First-principles data

Within DFT-r2SCAN, cubic ordered Sn0.5Si0.5F3(100) [Fm-3m] (F termination above SnSiF4, from the bulk band edges) is found to have an EA of 3.10 eV.

Within r²SCAN with HSE06 band edges, a missing copper atom in sinnerite (Cu6As4S9) (Wyckoff site 1a, (x, y, z) = (0, 0, 0), atomic chemical potentials minimizing the defect formation energy) is found to have an E_form at the VBM (q = 0) of 0.51 eV and an E_form at the VBM (q = -1) of 0.54 eV.

A missing oxygen atom in brownmillerite Sr2In2O5 [Ima2] (Wyckoff position 8c at (0.02, 0.74, 0.24), growth conditions giving the defect its lowest formation energy) was studied in r²SCAN with HSE06 band edges, where its E_form (EF at midgap) equals -0.20 eV.

Within DFT-r2SCAN, a neutral missing boron atom in rhombohedral B6Sb [R-3m] (18h site at (0.14, 0.86, 0.53), B-rich conditions) is found to have an energy of formation of 4.00 eV.

Within r²SCAN with HSE06 band edges, interstitial oxygen in tetragonal K2SrP4O12 [I-4] is found to have a transition level ε(0/+) measured from the VBM of 1.65 eV, a transition level ε(0/+) measured down from the CBM of 6.00 eV, a transition level ε(2-/-) measured from the VBM of 4.23 eV and a transition level ε(2-/-) measured down from the CBM of 3.42 eV.

Within r²SCAN+U, La7Mo7O30 [R-3] is found to have a net spin moment of 0.07 μ_B/atom.

A fluorine-for-oxygen substitution in monoclinic MgGa4O7 [C2/c] (crystallographic site 8f, atomic coordinates (0.1, 0.24, 0.61)) was studied in DFT-HSE06, where its transition level ε(-/+) measured from the VBM equals 4.23 eV and its transition level ε(-/+) measured down from the CBM equals 0.27 eV.

cubic ZnMo2O4 [Fd-3m] was studied in r²SCAN+U, where its minimum Zn–O interatomic distance equals 1.98 angstrom and its minimum Mo–O interatomic distance equals 2.14 angstrom.

Interstitial hydrogen in monoclinic CsSbPo2 [P21/c] (at the allowed chemical potentials that minimize its formation energy) was studied in r²SCAN+rVV10 with HSE06 band edges, where its E_form at the VBM (q = +1) equals 0.99 eV and its E_form at the VBM (q = -1) equals 1.92 eV.

tetragonal Ba2MnZn2As2O2(103) [I4/mmm] (Ba termination above Zn) was studied in DFT-r2SCAN, where its electron work function equals 1.75 eV.

tetragonal Nb2RuPtSn2(101) [I-42d] (a half-occupied layer of NbSn termination above Pt, NbSn and Ru) was studied in DFT-r2SCAN, where its outward relaxation of surface Nb atoms relative to the slab center equals -0.23 angstrom and its outward relaxation of surface Sn atoms relative to the slab center equals 0.03 angstrom.

A random alloy of SnO1.738S0.262 [P42/mnm] was studied in DFT-r2SCAN, where its average nearest-neighbor distance d(Sn–O) equals 2.10 angstrom and its average nearest-neighbor distance d(Sn–S) equals 2.40 angstrom.

Within DFT-r2SCAN, the O–Se antisite pair in orthorhombic perovskite copper selenite (charge: 0) is found to have an energy cost of swapping two nearby atoms of 5.92 eV.

Within r²SCAN+rVV10, the Ta–Te antisite pair in 1T'-tantalum ditelluride (charge: 0) (remark: ends as another defect, in which an exchanged atom lies far from the site that it was given) is found to have an energy cost of swapping two nearby atoms of 3.82 eV.

Interstitial hydrogen in monoclinic Rb2NaAl6F21 [C2] was studied in DFT-HSE06 (remark: further charges may be stable; By its imaginary polar vibration the perfect crystal would distort at 0 K, and these numbers are for the undistorted form), where its transition level ε(-/+) measured from the VBM equals 6.94 eV and its transition level ε(-/+) measured down from the CBM equals 2.62 eV.

tetragonal Ag2HgGeS4(101) [I-42m] (a half-occupied layer of Hg termination above S, from the bulk band edges) was studied in DFT-r2SCAN, where its EA equals 5.01 eV.

Within r²SCAN with HSE06 band edges, a fluorine-for-tellurium substitution in monoclinic ordered AgAlTe0.5S1.5 [C2] (at the allowed chemical potentials that minimize its formation energy) is found to have an E_form (EF at midgap) of 1.51 eV.

Within DFT-HSE06, a vacancy of Ca next to interstitial F in CaF2 [Fm-3m] (remark: the host may rearrange around v_Ca–F_i(+2); shallow levels aren't counted) is found to have a highest stable charge state of 2 e.

Within r²SCAN with HSE06 band edges, magnesium on the germanium site in triclinic MgGe2O5 [P-1] (1b position, fractional coordinates 0, 0, 0.5) is found to have an emission FWHM at 300 K for electron capture in charge state -1 of 0.73 eV.

Within r²SCAN+rVV10, the (010) surface of SrSnS2 [P21/c] (ending in SrSnS over S, from the bulk band edges) is found to have an EA of 2.35 eV.

Within DFT-r2SCAN, the (100) face of barium monoferrite (BaFe2S4) (S termination above S and BaFe2) is found to have an outward relaxation of surface S atoms relative to the slab center of 0.05 angstrom.

tetragonal GdCu2Si2(001) [I4/mmm] (Gd termination above Si) was studied in DFT-r2SCAN, where its electron work function equals 2.27 eV.

Within DFT-HSE06, a missing tellurium atom in wurtzite beryllium telluride (remark: further charges may be stable) is found to have a transition level ε(+/2+) measured from the VBM of 1.21 eV, a transition level ε(+/2+) measured down from the CBM of 1.71 eV, a transition level ε(0/+) measured from the VBM of 1.32 eV, a transition level ε(0/+) measured down from the CBM of 1.60 eV, a transition level ε(2-/0) measured from the VBM of 1.99 eV and a transition level ε(2-/0) measured down from the CBM of 0.93 eV.

Within r²SCAN+U, orthorhombic thulium orthoferrite(100) [Pnma] (2 O termination above Tm, from the bulk band edges) (remark: 4f levels left out) is found to have an EA of 3.58 eV.